DFT results

| formula | symmetry | system | functional | remark | result |
|---|---|---|---|---|---|
| monoclinic HfO2 | P21/c | Si on Hf's site next to Si on Hf's site, charge -2, atom: Si with 4 O at 1.66 to 1.72 Å, part of the defect | PBEsol ΔSCF on r2SCAN geometries | such values missed their lab check; the frozen core may make Si's shifts 10 to 20% too large | Si 2p binding energy minus that of silicon substituting for hafnium in charge state 0 -0.68 eV |
| bare aluminum (111) substrate | - | gain peak (mostly the rock of CH3 bonded to N; the 2nd highest in wavenumber of 3 such) in the infrared difference spectrum (after less before, reacting groups only, field normal to the surface, 20 cm-1 line width) of the step Hf(NMe2)4 → Hf(NMe2)3* + NMe2*, A_cell = 1.1 nm² | r2SCAN+rVV10 | such values missed their lab check in r2SCAN+rVV10; the product may have lower forms | harmonic frequency 1142 cm-1 |
| bixbyite-structure In2O3(111) surface hydroxylated with 3.4 bridge-bonded OH per nm² | - | reaction OH* + tBuOH → OtBu* + H2O (surface group's replacement), lateral cell area of 1.78 nm² | transition-state theory on rev-vdW-DF2//r2SCAN+rVV10 | not checked against measurements; the barrier may be largely the molecule's release from another site; the product isn't quite the equation's; the products lie above the transition state | log₁₀ of the first-order rate constant for reaction from the adsorbed state, in s⁻¹, at 100 °C 9.1; log₁₀ of the first-order rate constant for reaction from the adsorbed state, in s⁻¹, at 200 °C 9.9; log₁₀ of the first-order rate constant for reaction from the adsorbed state, in s⁻¹, at 300 °C 10.4; log₁₀ of the first-order rate constant for reaction from the adsorbed state, in s⁻¹, at 400 °C 10.7 |
| hydroxylated anatase TiO2(001) at a terminal OH coverage of 4.7 nm⁻² | - | surface O atom (bonded to H and Ti, and to Ti of the adsorbate; 0.4 Å above the adsorbate-free surface's top heavy atom) beside the adsorbed product of the step O-Ti(OMe)3* + H2O → O-Ti(OH)(OMe)2* + MeOH (earlier: Ti(OMe)4 monomer binds at O-H and loses OMe as MeOH), θ = 0.78 nm⁻² | r2SCAN ΔSCF on r2SCAN+rVV10 geometries | its lab check passed, but had no case like this; the real surface's full reconstruction is left out; the product may have lower forms | O 1s core ionization energy (relative to the vacuum level of the surface with no adsorbate, calibrated using one experimental peak) 537.64 eV; XPS chemical shift of O 1s from the substrate component 1.99 eV; initial-state contribution to the O 1s core-level shift relative to the substrate peak 0.52 eV; relaxation contribution to the O 1s chemical shift with respect to the substrate peak 1.47 eV |
| TS of the ligand exchange SnH(CH3)3(g) + AlH3(g) → SnH2(CH3)2(g) + AlH2(CH3)(g) | - | via the spin-singlet route | ωB97X-D3(BJ) | - | d(Sn–C) of the breaking bond 2.53 angstrom; Mayer bond order of the breaking Sn–C bond 0.43; d(Al–H) of the breaking bond 1.66 angstrom; Mayer bond order of the breaking Al–H bond 0.57; forming Sn–H bond length 2.02 angstrom; Mayer bond order (MBO) of the Sn–H bond being formed 0.32 |
| hafnon (HfSiO4) | - | defect pair of a silicon antisite on the hafnium site and a silicon antisite on the hafnium site (Si_Hf–Si_Hf), charge +1, spin 1/2, about C1 symmetry, nucleus: Si with 4 O at 1.61 to 1.70 Å, 1.7 Å from the atom with the most spin | HSE06 | the isotropic part lacks core polarization | Si-29 contact hyperfine constant 32.9 MHz; ²⁹Si anisotropic HFCC A_aniso (A∥ = A_iso + 2A_aniso) -1.04 MHz |
| Cl-terminated Ge(111) (one Cl per top Ge atom) with 1.6 Cl per nm² additionally adsorbed | - | A = 1.25 nm² per surface cell | rev-vdW-DF2//r2SCAN+rVV10 | a rebuilt layer, which a real surface needn't reach; r2SCAN+rVV10 missed its lab check on level shifts | ΔE_vac vs. the unmodified surface (referenced to the potential deep in the slab) 0.13 eV |
| polar orthorhombic (Pca21) HfO2 with Gd on 6.25% of the cation sites and compensating vacancies on 1.56% of the O sites | - | in-plane cell vectors of the polar phase's (111) plane scaled by +3% biaxial strain, own orientation of lowest energy, one special quasi-random Hf30Gd2O63 cell | r2SCAN+rVV10 | - | effective coordination of Gd atoms 6.5; mean interatomic distance from Gd to its bonded neighbors 2.317 angstrom; effective coordination of Hf atoms 6.4; mean interatomic distance from Hf to its bonded neighbors 2.136 angstrom; effective coordination of O atoms 3.3; mean interatomic distance from O to its bonded neighbors 2.144 angstrom |